First-principles data

Pb2Sn2SeS2Te (space group Amm2) was studied in r2SCAN+rVV10+SOC (remark: doubtful: the cell and its end members may not have kept one structure), where its formation energy referenced to the Amm2 phases of Pb2Sn2S3Te and Pb2Sn2Se3Te equals 4.391 meV atom⁻¹.